First-principles data

SiSe2(010)/CuInSe2(110), fit 2 was studied in r²SCAN+rVV10 with HSE06 band edges, where its valence offset (film less substrate) equals -1.15 eV and its conduction offset (film less substrate) equals 0.761 eV.